Computed values

amorphous oxide of In and Zn in the atomic ratio 1:1, O atom (bonded to 1 In and 2 Zn; to 2 In and 2 Zn without the defect; 3.62 Å from the defect) at interstitial H (charge -1; as H on metal; nearest metals In at 1.9 Å, Zn at 2.0 Å, In at 2.2 Å, In at 3.0 Å and In at 3.4 Å) | HSE06 on r²SCAN geometries (remark: such values missed their lab check; a learned potential made the glass; usually not the lowest form at this charge; includes a lasting rearrangement of the glass) | ¹⁷O quadrupole coupling constant (C_Q) -2.33 MHz
amorphous indium gallium zinc oxide with an atomic ratio of In:Ga:Zn = 3:2:1, O atom (bonded to 2 In, 1 Ga and 1 Zn; to 1 In, 1 Ga and 1 Zn without the defect; 3.46 Å from the defect) at an O vacancy holding one H (charge +1; as H on metal; the missing O was bonded to 1 In and 2 Ga; nearest metals Ga at 1.7 Å, Ga at 2.1 Å, In at 2.5 Å, Ga at 3.0 Å and Zn at 3.6 Å) | HSE06 on r²SCAN geometries (remark: such values missed their lab check; a learned potential made the glass) | ¹⁷O quadrupole coupling constant (C_Q) 2.47 MHz
amorphous oxide of Ga and Zn in the atomic ratio 5:1, O atom (bonded to 2 Ga and 1 Zn; 3.63 Å from the defect) at an O vacancy holding one H (charge +1; as H on metal; the missing O was bonded to 2 Ga and 1 Zn; nearest metals Ga at 1.7 Å, Zn at 2.0 Å, Ga at 2.5 Å, Ga at 2.8 Å and Ga at 3.2 Å) | r2SCAN (remark: such values missed their lab check; a learned potential made the glass) | ¹⁷O quadrupole coupling constant (C_Q) -4.33 MHz | EFG asymmetry parameter η 0.85
amorphous indium gallium zinc oxide with an atomic ratio of In:Ga:Zn = 1:4:1, O atom (bonded to 3 Ga; 3.51 Å from the defect) at interstitial H (charge -1; as a hydroxyl; nearest metals Ga at 2.3 Å, Ga at 2.4 Å, Ga at 2.6 Å, Ga at 2.7 Å and Ga at 2.8 Å) | HSE06 on r²SCAN geometries (remark: such values missed their lab check; a learned potential made the glass; metals trap two of the electrons, and in HSE06 such forms are almost never as stable as charge +1; includes a lasting rearrangement of the glass) | ¹⁷O quadrupole coupling constant (C_Q) 3.64 MHz
amorphous In-Ga oxide (In:Ga = 3:1), O atom (bonded to 3 In and 1 Ga at 2.01 to 2.28 Å), defect-free, quenched sample 5 | r2SCAN (remark: such values missed their lab check; a learned potential made the glass) | ¹⁷O quadrupole coupling constant (C_Q) 2.62 MHz | EFG asymmetry parameter η 0.27
amorphous In-Ga oxide (In:Ga = 1:5), O atom (bonded to 1 In and 2 Ga at 1.85 to 2.15 Å), defect-free, quenched sample 7 | r2SCAN (remark: such values missed their lab check; a learned potential made the glass) | ¹⁷O quadrupole coupling constant (C_Q) 4.31 MHz | EFG asymmetry parameter η 0.47
amorphous oxide of In and Ga in the atomic ratio 1:1, O atom (bonded to 2 In and 1 Ga at 1.81 to 2.17 Å) (the lower in coupling of 2 such), pristine structure from quench run 7 | HSE06 on r²SCAN geometries (remark: such values missed their lab check; a learned potential made the glass) | ¹⁷O quadrupole coupling constant (C_Q) 4.68 MHz
amorphous In-Ga oxide (In:Ga = 2:1), O atom (neighbours Ga at 1.80 Å (which has 4 O), In at 2.15 Å (6 O), In at 2.16 Å (6 O); 3.25 Å from the defect) at an O vacancy holding two H (charge 0; as two H on metals; the missing O was bonded to 2 In and 2 Ga; nearest metals Ga at 2.0 Å, Ga at 2.0 Å, In at 2.6 Å, In at 2.6 Å and Ga at 3.5 Å) | HSE06 on r²SCAN geometries (remark: such values missed their lab check; a learned potential made the glass) | ¹⁷O quadrupole coupling constant (C_Q) 5.56 MHz | EFG asymmetry parameter η 0.37
amorphous oxide of In and Zn in the atomic ratio 2:1, O atom (bonded to 2 In and 1 Zn; 1.74 Å from the defect) at interstitial H (charge +1; as a hydroxyl; nearest metals Zn at 2.3 Å, In at 2.6 Å, In at 2.7 Å, In at 2.8 Å and In at 3.0 Å) | HSE06 on r²SCAN geometries (remark: such values missed their lab check; a learned potential made the glass) | ¹⁷O quadrupole coupling constant (C_Q) 4.71 MHz
amorphous oxide of In and Zn in the atomic ratio 1:5, O atom (bonded to 4 Zn; 3.33 Å from the defect) at an O vacancy with one H 2.7 Å away (charge -1; as H on metal; the missing O was bonded to 4 Zn; the metals nearest to the vacant site are Zn at 1.6 Å, Zn at 1.7 Å, Zn at 1.7 Å, Zn at 2.8 Å and Zn at 3.1 Å) | LAK on r²SCAN geometries (remark: such values missed their lab check; a learned potential made the glass; metals trap two of the electrons, and in HSE06 such forms are almost never as stable as charge +1) | ¹⁷O quadrupole coupling constant (C_Q) 0.66 MHz
amorphous indium gallium zinc oxide with an atomic ratio of In:Ga:Zn = 2:1:2, O atom (bonded to 2 In, 1 Ga and 1 Zn; 2.75 Å from the defect) at an O vacancy holding one H (charge +1; as H on metal; the missing O was bonded to 1 In, 1 Ga and 1 Zn; nearest metals Ga at 1.7 Å, In at 2.3 Å, Zn at 2.4 Å, In at 3.3 Å and Zn at 3.3 Å) | r2SCAN (remark: such values missed their lab check; a learned potential made the glass) | ¹⁷O quadrupole coupling constant (C_Q) 4.57 MHz | EFG asymmetry parameter η 0.35
amorphous oxide of Ga and Zn in the atomic ratio 1:5, O atom (bonded to 4 Zn; 3.71 Å from the defect) at interstitial H (charge +1; as a hydroxyl; nearest metals Zn at 2.5 Å, Zn at 2.6 Å, Zn at 2.6 Å, Zn at 2.7 Å and Zn at 2.7 Å) | LAK on r²SCAN geometries (remark: such values missed their lab check; a learned potential made the glass; includes a lasting rearrangement of the glass; the sign means little, as η is near 1) | ¹⁷O quadrupole coupling constant (C_Q) 1.38 MHz